First-principles data

Compound, Symmetry, Functional, Result
Cu2GeTe4, No. 121, r2SCAN+rVV10, barycentre of the filled part of the Te 5s band referenced to the Fermi energy -11.26 eV; n(Te 5p) per atom summed over filled states 4.3; barycentre of the filled part of the Te 5p band referenced to the Fermi energy -2.81 eV
La2MnC2, No. 12, DFT-r2SCAN, barycentre of the filled part of the C 2p band referenced to the Fermi energy -2.65 eV
Y6Sb3AsSe2, C2/m, r2SCAN+rVV10, barycentre of the filled part of the As 4s band referenced to the Fermi energy -11.47 eV; n(As 4p) per atom summed over filled states 4.0; barycentre of the filled part of the As 4p band referenced to the Fermi energy -3.34 eV; n(Se 4p) per atom summed over filled states 4.7; barycentre of the filled part of the Se 4p band referenced to the Fermi energy -4.90 eV
Ge3SbTe6, No. 11, r2SCAN+rVV10, barycentre of the filled part of the Sb 5p band referenced to the Fermi energy -3.55 eV; n(Te 5s) per atom summed over filled states 1.8; barycentre of the filled part of the Te 5s band referenced to the Fermi energy -11.27 eV; n(Te 5p) per atom summed over filled states 4.1; barycentre of the filled part of the Te 5p band referenced to the Fermi energy -2.85 eV
Sc4CuC2Sb, P-6m2, DFT-r2SCAN, barycentre of the filled part of the Sb 5s band referenced to the Fermi energy -9.65 eV; n(Sb 5p) per atom summed over filled states 3.6; barycentre of the filled part of the Sb 5p band referenced to the Fermi energy -3.17 eV
BaCeSe4, C2/m, r2SCAN+rVV10, barycentre of the filled part of the Se 4p band referenced to the Fermi energy -2.37 eV
Sr2GaGeAs, P21/m, r2SCAN+rVV10, barycentre of the filled part of the Ge 4p band referenced to the Fermi energy -1.86 eV; n(As 4s) per atom summed over filled states 1.6; barycentre of the filled part of the As 4s band referenced to the Fermi energy -10.49 eV; n(As 4p) per atom summed over filled states 4.5; barycentre of the filled part of the As 4p band referenced to the Fermi energy -2.13 eV
Sc4C2BiP, No. 187, DFT-r2SCAN, barycentre of the filled part of the Bi 6p band referenced to the Fermi energy -2.90 eV; n(P 3p) per atom summed over filled states 4.0; barycentre of the filled part of the P 3p band referenced to the Fermi energy -2.36 eV
Th6Sb3AsP2, No. 12, r2SCAN+rVV10, barycentre of the filled part of the P 3p band referenced to the Fermi energy -3.44 eV
Yb4Ru7Sb6, No. 229, DFT-r2SCAN, barycentre of the filled part of the Sb 5s band referenced to the Fermi energy -10.15 eV; n(Sb 5p) per atom summed over filled states 3.3; barycentre of the filled part of the Sb 5p band referenced to the Fermi energy -3.66 eV
La6CBi3, No. 14, r2SCAN+rVV10, barycentre of the filled part of the Bi 6s band referenced to the Fermi energy -10.83 eV; n(Bi 6p) per atom summed over filled states 3.6; barycentre of the filled part of the Bi 6p band referenced to the Fermi energy -2.40 eV
PbTe3, No. 139, r2SCAN+rVV10, barycentre of the filled part of the Te 5p band referenced to the Fermi energy -3.02 eV